Crystal, Symmetry, System, Method, Remark, "E_bind (> 0 attractive, < 0 repulsive) [eV]"
Ru, "P63/mmc, #194", "interstitial C paired with interstitial N, 96-site supercell, 2.68 Å apart, sharing 2 host neighbours, C beside 6 Ru, N beside 6 Ru", r2SCAN, not checked against measurements, -0.356